First-principles data

[r2SCAN+rVV10] SnHfO4 (P2/c): K_0 = 199 GPa
[r2SCAN] Pb3Hg3Ho2 (Pmmm): K_0 = 61 GPa
[r2SCAN+U] Ca4Cu2O7 (P21/c): K_0 = 115 GPa
[r2SCAN] Al2GeS (I-42d): K_0 = 69 GPa
[r2SCAN] SrCu5P2 (Immm): K_0 = 105 GPa
[r2SCAN] YLi5S4 (Immm): K_0 = 43 GPa
[r2SCAN] Al3Ca3SbSi2O14 (P321): K_0 = 118 GPa
[r2SCAN+D4] Y2SiCl2 (R-3m): K_0 = 26 GPa
[r2SCAN] cubic TiSrO3: K_0 = 190 GPa; vs experiment: bulk modulus 176 GPa (298 K, isothermal)
[r2SCAN] AuTbSb2 (P4/nmm): K_0 = 78 GPa
[r2SCAN] PdRb2F6 (Fm-3m): K_0 = 20 GPa
[r2SCAN] Sr4IrO6 (R-3c): K_0 = 106 GPa
[r2SCAN+rVV10] HfTi2N4 (Cmcm): K_0 = 273 GPa
[PBEsol] La2Te (I4/mmm): K_0 = 61 GPa
[r2SCAN+rVV10] Cd2P2O7 (P-1): K_0 = 75 GPa
[r2SCAN] AlMn3V2 (P-3m1): K_0 = 97 GPa
[r2SCAN] ordered Ga0.5Al0.5Sb (P-4m2): K_0 = 55 GPa
[r2SCAN+rVV10] melilite-type Be2Nd2SiO7: K_0 = 170 GPa
[r2SCAN] Pd4Zr3Si4 (Immm): K_0 = 174 GPa
[r2SCAN+D4] TaLiF6 (R-3): K_0 = 16 GPa
[r2SCAN] SmOCl (P4/nmm): K_0 = 86 GPa
[r2SCAN+rVV10] Cs2Bi8Se13 (P21/m): K_0 = 32 GPa
[r2SCAN] Nb5Ge (Cmmm): K_0 = 177 GPa
[r2SCAN] InTh2 (I4/mcm): K_0 = 68 GPa